Computed values

formula	symmetry	system	method	remark	result
ScF3(100) at its fivefold site	-	ligand transfer F* + TiCl4 → Cl* + TiFCl3, which hands Cl to a top Sc atom (originally bonded to 5 F; already with 2 Cl in place of as many F), 1.62 nm² cell	r2SCAN+rVV10	other bonds change too; the saddle covers only part of the step	zero-point correction to the activation barrier (from the adsorbed state) 0.00 eV; zero-point correction to the transition-state energy (relative to the separated reactants) 0.02 eV
O3 adsorbed on bare monoclinic ZrO2(001)	-	coverage 0.93 per nm², reacted: split into O2 (on Zr) and O (on O and Zr), 1 O-O bond opened	rev-vdW-DF2//r2SCAN+rVV10	the surface is metastable, as it has a lower form; other products may be lower	reactive adsorption energy from the gas (negative if exothermic) -1.61 eV
Ti2AlN	P63/mmc	Cl_i center, lowest-energy site, Cl coordinated by 2 Ti and 3 Al, Cl from HCl with H2 as by-product	r2SCAN+rVV10 on rescaled r2SCAN geometries	not checked against measurements	solution energy (without zero-point energy) 2.74 eV; solution energy (with zero-point energy from r2SCAN) 2.75 eV
polar orthorhombic (space group No. 29) ZrO2 co-substituted with La (3.12% of cation sites) and Sc (3.12% of cation sites) plus compensating O-site vacancies (1.56% of O sites)	-	zero stress, one Zr30LaScO63 special quasirandom structure (SQS)	r2SCAN	not checked against measurements	mean optical permittivity 5.00
the aqueous cleavage of the Si-N bond of SiF3-N(CH3)2 (a cluster model of SiCN) by F⁻	-	3 further explicit waters, etchant at 1 mol/L, associative path	LC-ωPBE-D3(BJ)/SMD//B3LYP-D4	this method missed its lab check; rough, as its top isn't a saddle; ωB97M-V's Si-N barriers are far below those from measured etch rates	Gibbs energy barrier at 25 °C (largest rise from the reactants or any minimum reached first) 42.6 kJ/mol; log10 of the Eyring rate per bond in s⁻¹ (25 °C, 1 mol/L of etchant) 5.3
the aqueous oxidation of the Si-Si bond of SiF3-SiH2OH (a cluster model of silicon) by H2O2	-	3 further explicit waters, etchant at 1 mol/L, multistep oxidation	ωB97M-V/SMD//B3LYP-D4	this method missed its lab check	Gibbs energy of the reactant complex relative to the separated reactants (25 °C) 19.8 kJ/mol; Gibbs energy of the first transition state relative to the separated reactants (Si-O forms, 25 °C) 30.6 kJ/mol; Gibbs energy of the first intermediate relative to the separated reactants (adduct, 25 °C) 28.5 kJ/mol; Gibbs energy of the second intermediate relative to the separated reactants (adduct, 25 °C) 23.6 kJ/mol; Gibbs energy of the third transition state relative to the separated reactants (2 Si-O bonds form, Si-Si breaks, O-O breaks and H transfer, 25 °C) 50.9 kJ/mol; Gibbs energy of the product complex relative to the separated reactants (25 °C) -563.6 kJ/mol
one Nb atom on a free-standing trigonal-prismatic (1H) MoSe2 monolayer with two adjacent Se top-bottom pairs missing	-	-	rev-vdW-DF2 on r2SCAN+rVV10 geometries	the same calculation in r2SCAN+rVV10 missed its lab check; at its deepest site the atom has taken the place of one Mo, which it pushed off	binding energy (at its deepest site, against the free atom, positive if bound) 6.98 eV; energy relative to an adatom on the pristine sheet (at its deepest site) -4.52 eV
a-In-Ga-O (cation ratio In:Ga = 1:5)	-	In atom (bonded to 5 O; 3.98 Å from the defect) at an O vacancy holding one H (charge +1; as H on metal; the missing O was bonded to 1 In and 2 Ga; nearest metals Ga at 1.7 Å, Ga at 1.8 Å, In at 2.6 Å, Ga at 3.3 Å and In at 3.7 Å)	HSE06 on r2SCAN geometries	such values missed their lab check, which had only other elements; a learned potential made the glass	quadrupole coupling C_Q of ¹¹⁵In 199 MHz
interstitial O near the interface of SiO2 on the polar faces of Al0.25Ga0.75N	-	0.4 Å into the amorphous SiO2 from interface 2, the N face, (000-1), of Al0.25Ga0.75N against SiO2, bonded to 1 N + 1 Si at charge +1, bonded to 1 Al + 1 Ga + 1 Si at charge -2, Fermi level at the VBM of Al0.25Ga0.75N, against O2 molecules	HISS	one site in one model; includes a wider rearrangement of the stack; not checked against measurements	formation energy (charge +1) -1.30 eV
Ru(0001), with a quarter layer of O in hcp hollows (2×2)	-	band of the antisymmetric C-H stretch of CH3 bonded to N (the higher in wavenumber of 2 such; one mode per cell) at the reacting site after the step SiMe3(NMe2) → SiMe3* + NMe2*, 1.0 nm² cell	PBEsol	not checked against measurements; the product may have lower forms	infrared intensity (per cell, field normal to the surface) 1.7 km/mol
hydroxylated α-cristobalite SiO2(101) (single silanols, 4.9 OH/nm²)	-	band of the Hf-O stretch of OH bonded to Hf (the 3rd highest in wavenumber of 3 such; 2 modes per cell) at the reacting site after the step O-HfCl(OH)2* + H2O → O-Hf(OH)3* + HCl (earlier: HfCl4 binds at O-H and loses Cl as HCl, then H2O replaces the grafted group's Cl with OH, releasing HCl (twice)), simulation cell of 1.6 nm²	r2SCAN+rVV10	such values missed their lab check in r2SCAN+rVV10; the product may have lower forms; less sure, as it couples to atoms that were held	harmonic wavenumber of the band's lowest mode 538 cm-1; harmonic wavenumber of the band's highest mode 560 cm-1; harmonic wavenumber (as seen by a field normal to the surface) 539 cm-1; harmonic wavenumber (as seen by a field parallel to the surface) 553 cm-1
OH/H2O-terminated AlN(0001) (3:1 ratio, all surface Al atoms capped)	-	band of the Al-O stretch of OH bonded to Al (mixed with the bend of OH bonded to Al; motion of the slab's own bonds; the higher in wavenumber of 2 such; 2 modes per cell), simulation cell of 1.0 nm²	PBEsol	not checked against measurements; the slab has an unscreened polarization field	infrared intensity (per cell, field normal to the surface) 180 km/mol
Zn solute at the fcc Ir Σ3 (112)[1-10] STGB	-	areal solute density 1.38 atoms/nm²	RPBE	the same calculation in r2SCAN missed its lab check	segregation energy from its most stable site in bulk Ir (negative if bound) (most stable site) -0.14 eV
Ge-on-Ga substitutional defect near the amorphous HfO2/amorphous InGa3Zn2O8 heterointerface	-	0.6 Å into the amorphous InGa3Zn2O8 from interface 2, at a site bonded to 4 O, Fermi level at the VBM of amorphous InGa3Zn2O8, against Ge and α-Ga	HISS	one site in one model; includes a wider rearrangement of the stack; not converged with the cell's size; a hybrid's energy for a metal is a doubtful reference; not checked against measurements	formation energy (charge +1) -2.17 eV
monoclinic hafnium oxide	P21/c	nearest-neighbor Ta_Hf–In_Hf pair, charge -1, spin 1/2, about C1 symmetry, nucleus: Hf with 7 O at 2.04 to 2.24 Å, 3.41 Å from the atom with the most spin	PBEsol on HSE06 geometries	-	net spin on the atom (in its Voronoi cell) 0.014 electrons
Sn adatom on Au(111)	-	-	transition-state theory on RPBE with r2SCAN+rVV10's prefactor	the same calculation in r2SCAN+rVV10 missed its lab check on barriers; only a scale, as the barrier is under 3 kT	rate per path of hopping in the easiest direction (100 °C) 1.1e+11 s⁻¹; rate per path of hopping in the easiest direction (250 °C) 2.5e+11 s⁻¹; rate per path of hopping in the easiest direction (400 °C) 3.8e+11 s⁻¹